Simulation summary

Q: What does r2SCAN meta-GGA give for LaIrZnGe₂ (space group I4̄m2)?
A: The (ρλ)_max (worst transport axis) is 22.2 ×10⁻¹⁶ Ω m².

Q: What does r2SCAN meta-GGA give for Ho₂Pd₂Pb (space group P4/mbm)?
A: The (ρλ)_max (worst transport axis) is 19.0 ×10⁻¹⁶ Ω m².

Task: estimate the r2SCAN meta-GGA result for ScNi3Zn9 (space group C2/m).
Answer: (ρλ)_max (worst transport axis) 17.6 ×10⁻¹⁶ Ω m²

Q: What does r2SCAN meta-GGA give for V₄Ru₅In (space group P4/mmm)?
A: The (ρλ)_max (worst transport axis) is 52.0 ×10⁻¹⁶ Ω m² and the spin polarization P of the electric current is 12 %.

Task: estimate the r2SCAN meta-GGA result for Mo2As3P (space group Cm).
Answer: (ρλ)_max (worst transport axis) 51.7 ×10⁻¹⁶ Ω m²

Task: estimate the r2SCAN meta-GGA result for VMnFe₂ (space group P4/mmm).
Answer: (ρλ)_max (worst transport axis) 10.8 ×10⁻¹⁶ Ω m² and spin polarization P of the electric current 7 %

Q: What does r2SCAN meta-GGA give for CaRh₃Si₂ (space group Imma)?
A: The (ρλ)_max (worst transport axis) is 50.2 ×10⁻¹⁶ Ω m².

Task: estimate the r2SCAN meta-GGA result for YIrIn (space group P6̄2m).
Answer: (ρλ)_max (worst transport axis) 30.3 ×10⁻¹⁶ Ω m²

Q: What does r2SCAN meta-GGA give for TiMo₄ (space group R3̄m)?
A: The (ρλ)_max (worst transport axis) is 14.2 ×10⁻¹⁶ Ω m².

Task: estimate the r2SCAN meta-GGA result for Fe6GaB2 (space group Immm).
Answer: (ρλ)_max (worst transport axis) 20.7 ×10⁻¹⁶ Ω m² and spin polarization P of the electric current 60 %

Task: estimate the r2SCAN meta-GGA result for Fe₂NiPd (space group I4/mmm).
Answer: (ρλ)_max (worst transport axis) 8.82 ×10⁻¹⁶ Ω m² and spin polarization P of the electric current 43 %

Task: estimate the r2SCAN meta-GGA result for Li₁₃Cd₃ (space group Amm2).
Answer: (ρλ)_max (worst transport axis) 16.0 ×10⁻¹⁶ Ω m²